Calculated properties

| crystal | space group | case | method | remark | thermal conductivity (lattice part, 200 K) [W/(m·K)] | thermal conductivity (lattice part, 400 K) [W/(m·K)] | thermal conductivity (lattice part, 600 K) [W/(m·K)] |
|---|---|---|---|---|---|---|---|
| beta-silicon nitride | P63/m | substitutional K impurity at the Si site (K_Si), orientationally averaged, 1×10²⁰ cm⁻³ defects in the -3 charge state, K displaced on relaxation into an interstitial–vacancy-like pair, without phonon–carrier scattering | PBEsol (partly with r²SCAN force constants) + T-matrix and Boltzmann transport | the same calculation in r2SCAN missed its lab check on dopants that give free carriers; the defect's scattering is probably a little low; this method makes the pure crystal's conductivity far too high; rough, as a distortion around the defect is nearly unstable | 86.9 | 51.2 | 38.0 |
| diamond-cubic germanium | Fd-3m | B at an interstitial site (B_i), charge state -1, free-carrier scattering neglected, defect concentration 1 × 10²⁰ cm⁻³ | PBEsol (partly with r²SCAN force constants) + T-matrix and Boltzmann transport | the same calculation in r2SCAN missed its lab check on dopants that give free carriers; rough, as its electronic state depends on the k-points; the host's gap nearly or wholly closes in this functional; sensitive to a small gap between the defect's levels | 34.7 | 20.3 | 14.4 |
| zinc blende indium(III) phosphide | F-43m | Au at an interstitial site (Au_i), charge state +1, free-carrier scattering neglected, defect concentration 1 × 10²⁰ cm⁻³ | PBEsol (partly with r²SCAN force constants) + T-matrix and Boltzmann transport | the same calculation in r2SCAN missed its lab check on dopants that give free carriers; the defect's scattering is probably a little low; rough, as an atom is too loosely held to be harmonic | 17.2 | 10.5 | 7.66 |
| β-Ga2O3 | C2/m | Cr on Ga's site, octahedral Ga site, charge +1, 2 unpaired electrons, no free-carrier scattering, 1e20 defects/cm³, averaged over directions | HSE06 (partly with r²SCAN force constants) + T-matrix and Boltzmann transport | the same calculation in r2SCAN missed its lab check on dopants that give free carriers; the defect's scattering is probably a little low; leaves out scattering by the defect's spin or reorientation; the change in the bonds probably reaches beyond the atoms calculated | 21.9 | 10.5 | 7.05 |
| zinc blende ZnSe | F-43m | substitutional N impurity at the Se site (N_Se), charge state -1, free-carrier scattering neglected, defect concentration 1 × 10²⁰ cm⁻³ | HSE06 (partly with r²SCAN force constants) + T-matrix and Boltzmann transport | the same calculation in r2SCAN missed its lab check on dopants that give free carriers; the defect's scattering is probably a little low | 20.9 | 10.6 | 6.78 |
| wurtzite gallium(III) nitride | - | substitutional Si impurity at the N site (Si_N), charge state 0, 1 unpaired electron, defect density 1e20 cm⁻³, isotropic average | HSE06 (partly with r²SCAN force constants) + T-matrix and Boltzmann transport | the same calculation in r2SCAN missed its lab check; leaves out scattering by the defect's spin or reorientation; the change in the bonds probably reaches beyond the atoms calculated; from a small supercell, whose images affect the defect strongly | 96.1 | 61.9 | 47.8 |